Calculated properties

- diamond cubic Si in Fd-3m, Sb on Si's site, charge +1: HSE06 nearest-neighbor Sb–Si distance (4 Si atoms) 2.54 Å, k_stretch(Sb–Si) for the 4 nearest Si atoms 7.8 eV/Å²